Computed values

Crystal & Symmetry & System & Theory & Remark & Result \\
\hline
reaction [Ga(H$_2$O)$_6$]³⁺ + CN⁻ ⇌ [Ga(CN)(H$_2$O)$_5$]²⁺ + H$_2$O in aqueous solution & - & ligand, in any protonation state: cyanide & ωB97M-V/SMD//B3LYP-D4 with 12 explicit outer waters plus a DLPNO-CCSD(T) correction found without them & the same calculation in ωB97M-V/SMD missed its lab check; the method's mean absolute error on like measurements is 2.3 log units & log10 of the binding constant at 25 °C 9.5 \\
gas-phase dissociative ionization e⁻ + Te(OMe)2 → Te(OMe) + OCH3⁺ (rearranged) + 2 e⁻ & - & - & ωB97M-V//ωB97X-D3(BJ) & not checked against measurements & thermochemical threshold energy at 0 K 9.46 eV \\
amorphous SiO$_2$ surface with an OH density of 4.1 nm⁻² & - & reaction [C2H3O2]* + Ru(cymene)(chd) → [C2H3O2]Ru(cymene)* + chd (Ru(cymene)(chd) = (1,3-cyclohexadiene)(p-cymene)ruthenium) at a full inhibitor layer of acetic acid (bound by AcOH + OH* → C2H3O2* + H2O; 3.4 per nm²), less one molecule per cell,, 1.45 nm² surface unit cell, gas-phase pressure of 10 Pa & transition-state theory on HSE06-D3(BJ)//r²SCAN+rVV10 & not checked against measurements; from a constrained structure, not a true saddle; one patch of a glass that a learned potential made; the slab has a lower form; the true top may be higher; with estimated vibrations & log10 of the rate constant of the reaction from the adsorbed state in s⁻¹ (250 °C) -19.8 \\
amorphous HfO$_2$ on an amorphous SiO$_2$ substrate & - & Hf atom (bonded to 6 O at 1.92 to 2.63 Å; 1.7 Å into the amorphous HfO2 from the interface) in a stack & r²SCAN ΔSCF on HSE06 geometries & atoms' shifts narrowly missed their lab check; one small model of the interface; the frozen core made Hf's shifts 21% too large in test molecules & core-level Hf 4f binding-energy shift (relative to the mean line inside the amorphous HfO2) 0.17 eV \\
gaseous Co(OSi(NH2)3)Cp & - & - & ωB97X-D3(BJ) & a ground state's spin is unsure & dipole moment 3.19 D \\
wurtzite GaN & P63mc & Ge on Ga's site next to a vacancy of Ga, charge -1, spin 1/2, about Cs symmetry, nucleus: N with 4 Ga at 1.94 to 1.98 Å, 2.97 Å from the atom with the most spin, mean of 2 alike & DD-PBE0 on HSE06 geometries & - & isotropic ¹⁴N hyperfine coupling a 4.39 MHz; axial ¹⁴N hyperfine coupling b (A∥ = a + 2b) 2.14 MHz; quadrupole coupling eQVzz/h of ¹⁴N -0.07 MHz; net spin on the atom (in its Voronoi cell) 0.037 electrons \\
a-InGaO (In:Ga = 1:2) & - & Ga atom (neighbours O at 1.80, 1.83, 1.87 and 1.92 Å; nearest metal Ga at 2.93 Å; 1.91 Å from the defect) at an O vacancy (charge +2; the missing O was bonded to 1 In and 2 Ga; nearest metals Ga at 1.7 Å, Ga at 1.9 Å, In at 2.2 Å, In at 3.2 Å and Ga at 3.5 Å) & HSE06 on r²SCAN geometries & such values missed their lab check; a learned potential made the glass & quadrupole coupling C_Q of ⁷¹Ga -18.4 MHz; field-gradient asymmetry η 0.82 \\
amorphous Ta2O5 with 4.7 OH per nm² & - & butanethiol adsorbed, 1.27 nm² cell & transition-state theory on rev-vdW-DF2//r²SCAN+rVV10 & not checked against measurements; one patch of a glass that a learned potential made; the slab has a lower form & Arrhenius activation energy of molecular desorption (250 °C) 1.02 eV; log10 of the rate constant of molecular desorption in s⁻¹ (150 °C) 6.0; log10 of the rate constant of molecular desorption in s⁻¹ (250 °C) 8.4; log10 of the rate constant of molecular desorption in s⁻¹ (350 °C) 9.9; log10 of the rate constant of molecular desorption in s⁻¹ (450 °C) 11.0 \\
gas-phase reaction AlMe2(CH2SiMe3) → AlMe2 + CH2SiMe3 & - & - & CCSD(T)//PBE0-D3(BJ) & not checked against measurements & bond dissociation enthalpy at 298 K 352.9 kJ/mol \\
beta-Si$_3$N$_4$ & - & $\mathrm{Ge_{N}}$ center, charge -2, spin 1/2, on the N site with 3 Si at a mean 1.74 Å, about Cs symmetry, nucleus: Si with 4 N at 1.72 to 1.74 Å, 4.54 Å from the atom with the most spin & DD-PBE0 on HSE06 geometries & this charge is never the stable one & net spin on the atom (in its Voronoi cell) 0.019 electrons \\
a-InGaO (In:Ga = 1:5) & - & O atom (bonded to 3 Ga at 1.84 to 1.98 Å) (the 2nd highest in coupling of 4 such), defect-free, melt-quenched sample 1 & r2SCAN meta-GGA & such values missed their lab check; a learned potential made the glass & quadrupole coupling C_Q of ¹⁷O 6.14 MHz; field-gradient asymmetry η 0.28 \\
monoclinic HfO2 & P21/c & Y on Hf's site, charge 0, spin 1/2, about C1 symmetry, nucleus: Hf with 7 O at 2.05 to 2.25 Å, 3.52 Å from the atom with the most spin & PBEsol on HSE06 geometries & a lower, rearranged state exists; the isotropic part lacks core polarization & isotropic ¹⁷⁷Hf hyperfine coupling a -3.87 MHz; axial ¹⁷⁷Hf hyperfine coupling b (A∥ = a + 2b) -0.05 MHz \\